We ran PBEsol (partly with r2SCAN force constants) + T-matrix on a vacancy on O's site in β-Ga2O3 (C2/m) (threefold (two octahedral Ga neighbors) O site, charge +2) (remark: not checked against measurements; the defect's scattering is probably a little low; a charged defect's resonance can depend on the cell's size; a lower structure may have been missed; this charge state may not be the stable one) and found that its lowest frequency of resonant phonon scattering, identified from phase shifts, sharp or broad is 2.0 THz.
We ran HSE06 (partly with r2SCAN force constants) + T-matrix on substitutional titanium on the tin site in cassiterite (SnO2) (neutral) (remark: not checked against measurements) and found that its lowest frequency of resonant phonon scattering, identified from phase shifts, sharp or broad is 7.9 THz.
When substitutional indium on the silicon site in zinc-blende Ge0.5Si0.5 (F-43m) (ordered model, charge -1) is calculated with PBEsol (partly with r2SCAN force constants) + T-matrix (remark: not checked against measurements; the real, disordered material conducts heat much less well), the lowest frequency of resonant phonon scattering, identified from phase shifts, sharp or broad is 1.8 THz.
We ran PBEsol (partly with r2SCAN force constants) + T-matrix on substitutional bismuth on the aluminum site in 2H-AlN (charge +2) (remark: not checked against measurements; the defect's scattering is probably a little low; a charged defect's resonance can depend on the cell's size; from a small supercell, whose images affect the defect strongly) and found that its lowest frequency of resonant phonon scattering, identified from phase shifts, sharp or broad is 2.9 THz.
We ran r2SCAN + T-matrix on substitutional vanadium on the indium site in zinc-blende InAs (neutral, 2 unpaired electrons) (remark: not checked against measurements; leaves out scattering by the defect's spin or reorientation; the host's gap nearly or wholly closes in this functional) and found that its lowest frequency of resonant phonon scattering, identified from phase shifts, sharp or broad is 1.9 THz.
When a phosphorus interstitial defect in bixbyite In2O3 (charge +5) is calculated with PBEsol (partly with r2SCAN force constants) + T-matrix (remark: not checked against measurements; the defect's scattering is probably a little low; a charged defect's resonance can depend on the cell's size; rough, as an atom is too loosely held to be harmonic), the lowest frequency of resonant phonon scattering, identified from phase shifts, sharp or broad is 0.79 THz.
We ran PBEsol (partly with r2SCAN force constants) + T-matrix on W on Ge's site in rutile GeO2 (P42/mnm) (charge +1, 1 unpaired electron) (remark: not checked against measurements; the defect's scattering is probably a little low; a charged defect's resonance can depend on the cell's size; leaves out scattering by the defect's spin or reorientation) and found that its lowest frequency of resonant phonon scattering, identified from phase shifts, sharp or broad is 3.6 THz.
When F on O's site in ZnInGaO4 (R3m) (ordered model, (1 Ga + 3 Zn)-coordinated O site, charge +1) is calculated with HSE06 (partly with r2SCAN force constants) + T-matrix (remark: not checked against measurements; the defect's scattering is probably a little low; a charged defect's resonance can depend on the cell's size; the real, disordered material conducts heat much less well), the lowest frequency of resonant phonon scattering, identified from phase shifts, sharp or broad is 2.5 THz.
When the P vacancy in zinc-blende InP (charge +3) is calculated with HSE06 (partly with r2SCAN force constants) + T-matrix (remark: not checked against measurements; the defect's scattering is probably a little low; a charged defect's resonance can depend on the cell's size; a lower structure may have been missed; this charge state may not be the stable one), the lowest frequency of resonant phonon scattering, identified from phase shifts, sharp or broad is 1.9 THz.
We ran PBEsol (partly with r2SCAN force constants) + T-matrix on substitutional phosphorus on the oxygen site in baddeleyite-type HfO2 (threefold O site, charge +1, P relaxed off the site, like an interstitial beside a vacancy) (remark: not checked against measurements; the defect's scattering is probably a little low; a charged defect's resonance can depend on the cell's size; the host's anharmonic force constants fit less well than usual) and found that its lowest frequency of resonant phonon scattering, identified from phase shifts, sharp or broad is 5.2 THz.
We ran r2SCAN + T-matrix on substitutional potassium on the gallium site in ZB GaAs (charge -2, K relaxed off the site) (remark: not checked against measurements; the defect's scattering is probably a little low; a charged defect's resonance can depend on the cell's size; rough, as an atom is too loosely held to be harmonic) and found that its lowest frequency of resonant phonon scattering, identified from phase shifts, sharp or broad is 1.2 THz.
We ran PBEsol (partly with r2SCAN force constants) + T-matrix on a vacancy on N's site in beta-Si3N4 (P63/m) (6h N site, charge +1) (remark: not checked against measurements; the defect's scattering is probably a little low; a charged defect's resonance can depend on the cell's size; this method makes the pure crystal's conductivity far too high; a lower structure may have been missed; this charge state may not be the stable one) and found that its lowest frequency of resonant phonon scattering, identified from phase shifts, sharp or broad is 3.5 THz.
When a hydrogen interstitial defect in 3C-GaP (charge -1) is calculated with r2SCAN + T-matrix (remark: not checked against measurements; the defect's scattering is probably a little low; a charged defect's resonance can depend on the cell's size), the lowest frequency of resonant phonon scattering, identified from phase shifts, sharp or broad is 1.9 THz.
We ran r2SCAN + T-matrix on substitutional nickel in Si-I (charge -1, 1 unpaired electron) (remark: not checked against measurements; leaves out scattering by the defect's spin or reorientation; rough, as its electronic state depends on the k-points; sensitive to a small gap between the defect's levels) and found that its lowest frequency of resonant phonon scattering, identified from phase shifts, sharp or broad is 2.1 THz.
When substitutional hafnium on the carbon site in 4H-SiC (4H polytype, hexagonal (h) C site, charge +2, Hf relaxed off the site, like an interstitial beside a vacancy) is calculated with HSE06 (partly with r2SCAN force constants) + T-matrix (remark: not checked against measurements; the defect's scattering is probably a little low; a charged defect's resonance can depend on the cell's size; from a small supercell, whose images affect the defect strongly), the lowest frequency of resonant phonon scattering, identified from phase shifts, sharp or broad is 3.4 THz.
When substitutional nickel on the boron site in cubic BAs (charge -1, 2 unpaired electrons) is calculated with r2SCAN + T-matrix (remark: not checked against measurements; leaves out scattering by the defect's spin or reorientation), the lowest frequency of resonant phonon scattering, identified from phase shifts, sharp or broad is 1.8 THz.
We ran PBEsol (partly with r2SCAN force constants) + T-matrix on an oxygen interstitial defect in zinc-blende AlAs (F-43m) (neutral) (remark: not checked against measurements; from a small supercell, whose images affect the defect strongly; rough, as an atom is too loosely held to be harmonic) and found that its lowest frequency of resonant phonon scattering, identified from phase shifts, sharp or broad is 0.24 THz.
We ran HSE06 (partly with r2SCAN force constants) + T-matrix on substitutional magnesium in C (Fd-3m) (charge +1, 3 unpaired electrons) (remark: not checked against measurements; leaves out scattering by the defect's spin or reorientation; from a small supercell, whose images affect the defect strongly) and found that its lowest frequency of resonant phonon scattering, identified from phase shifts, sharp or broad is 5.9 THz.